Calculated properties

MgCdZnS$_3$ in P3m1 (+2.4% biaxial strain in (0001), no Poisson relaxation) was studied in DFT-PBE, where its mean distance to the nearest neighbour equals 2.461 Å, its shortest distance from Zn to its first shell of neighbours equals 2.372 Å and its longest distance from Zn to its first shell of neighbours equals 2.482 Å.